With GGA-PBEsol, we obtain for MgCdZnO3 (Cm) (remark: doubtful) an orientationally averaged effective hole mass (harmonic average) of 0.513 m₀.

With AM05, we obtain for sodium disilicate (P4/mmm, tetragonal) (remark: doubtful) an orientationally averaged effective hole mass (harmonic average) of 1.126 m₀.

With GGA-PBE, we obtain for In4Al2P5As (Pm) an orientationally averaged effective hole mass (harmonic average) of 0.371 m₀.

Calculations on Cd$_{3}$Zn$_{2}$S$_{3}$Se$_{2}$ (R3m, rhombohedral) (-1.5% uniaxial strain along [1-100]) with mBJ yield an orientationally averaged effective hole mass (harmonic average) of 0.501 m₀.

With r²SCAN, we obtain for Sr$_{2}$F$_{3}$Cl (R3m, rhombohedral) (remark: doubtful) an orientationally averaged effective hole mass (harmonic average) of 2.770 m₀.

Calculations on Al$_{4}$N$_{3}$P (P$\bar{6}$m2, hexagonal) with vdW-DF yield an orientationally averaged effective hole mass (harmonic average) of 1.490 m₀.

With GGA-PBEsol, we obtain for Al$_{7}$P$_{3}$As$_{2}$Sb$_{2}$ (R3m, rhombohedral) (remark: doubtful: the gap is so narrow that the bands may be inverted) an orientationally averaged effective hole mass (harmonic average) of 0.265 m₀.

Calculations on cubic calcium titanate (Pm$\bar{3}$m, cubic) with GGA-PBE (remark: doubtful) yield an orientationally averaged effective hole mass (harmonic average) of 1.185 m₀.